Crystal & Symmetry & Method & Result \\
\hline
Ga$_5$InAg$_6$ & No. 12 & DFT (r2SCAN) & interband contribution to ε$_2$ at 0.5 eV 56; interband contribution to ε$_2$ at 0.75 eV 47; interband contribution to ε$_2$ at 1 eV 37; interband contribution to ε$_2$ at 1.25 eV 32; interband contribution to ε$_2$ at 1.5 eV 26; interband contribution to ε$_2$ at 2 eV 16 \\
Nb$_2$TaTiC$_4$ & No. 10 & DFT (r2SCAN) & interband contribution to ε$_2$ at 0.5 eV 40; interband contribution to ε$_2$ at 0.75 eV 17; interband contribution to ε$_2$ at 1 eV 9.6; interband contribution to ε$_2$ at 1.25 eV 8.3; interband contribution to ε$_2$ at 1.5 eV 8.5; interband contribution to ε$_2$ at 2 eV 9.1 \\
HfTa4Mo & C2/m & DFT (r2SCAN) & interband contribution to ε$_2$ at 0.5 eV 79; interband contribution to ε$_2$ at 0.75 eV 44; interband contribution to ε$_2$ at 1 eV 28; interband contribution to ε$_2$ at 1.25 eV 24; interband contribution to ε$_2$ at 1.5 eV 22; interband contribution to ε$_2$ at 2 eV 17 \\
LaCuGa3 & I-4m2 & DFT (r2SCAN) & interband contribution to ε$_2$ at 0.5 eV 18; interband contribution to ε$_2$ at 0.75 eV 29; interband contribution to ε$_2$ at 1 eV 31; interband contribution to ε$_2$ at 1.25 eV 29; interband contribution to ε$_2$ at 1.5 eV 24; interband contribution to ε$_2$ at 2 eV 22 \\
InHgF & No. 129 & DFT (r2SCAN) & interband contribution to ε$_2$ at 0.5 eV 0.00; interband contribution to ε$_2$ at 0.75 eV 0.00; interband contribution to ε$_2$ at 1 eV 0.01; interband contribution to ε$_2$ at 1.25 eV 0.58; interband contribution to ε$_2$ at 1.5 eV 2.0; interband contribution to ε$_2$ at 2 eV 16 \\
InZrHf$_4$ & No. 12 & DFT (r2SCAN) & interband contribution to ε$_2$ at 0.5 eV 92; interband contribution to ε$_2$ at 0.75 eV 59; interband contribution to ε$_2$ at 1 eV 44; interband contribution to ε$_2$ at 1.25 eV 34; interband contribution to ε$_2$ at 1.5 eV 27; interband contribution to ε$_2$ at 2 eV 20 \\
IrRhTiMg & No. 216 & DFT (r2SCAN) & interband contribution to ε$_2$ at 3 eV 18; interband contribution to ε$_2$ at 5 eV 10 \\
ZnCaGe & No. 194 & DFT (r2SCAN) & interband contribution to ε$_2$ at 0.5 eV 12; interband contribution to ε$_2$ at 0.75 eV 16; interband contribution to ε$_2$ at 1 eV 15; interband contribution to ε$_2$ at 1.25 eV 5.3; interband contribution to ε$_2$ at 1.5 eV 7.3; interband contribution to ε$_2$ at 2 eV 21 \\
Rh$_2$RuSc$_4$ & No. 166 & DFT (r2SCAN) & interband contribution to ε$_2$ at 0.5 eV 83; interband contribution to ε$_2$ at 0.75 eV 63; interband contribution to ε$_2$ at 1 eV 46; interband contribution to ε$_2$ at 1.25 eV 25; interband contribution to ε$_2$ at 1.5 eV 21; interband contribution to ε$_2$ at 2 eV 12 \\
Ga$_3$CuY$_3$Ge$_2$ & No. 189 & DFT (r2SCAN) & interband contribution to ε$_2$ at 0.5 eV 29; interband contribution to ε$_2$ at 0.75 eV 21; interband contribution to ε$_2$ at 1 eV 36; interband contribution to ε$_2$ at 1.25 eV 39; interband contribution to ε$_2$ at 1.5 eV 33; interband contribution to ε$_2$ at 2 eV 21 \\
Ga$_3$ZnIr$_2$Ca$_2$ & No. 8 & DFT (r2SCAN) & interband contribution to ε$_2$ at 0.5 eV 58; interband contribution to ε$_2$ at 0.75 eV 36; interband contribution to ε$_2$ at 1 eV 30; interband contribution to ε$_2$ at 1.25 eV 23; interband contribution to ε$_2$ at 1.5 eV 24; interband contribution to ε$_2$ at 2 eV 12 \\
AgIrY$_3$ & No. 69 & DFT (r2SCAN) & interband contribution to ε$_2$ at 3 eV 9.3; interband contribution to ε$_2$ at 5 eV 8.0 \\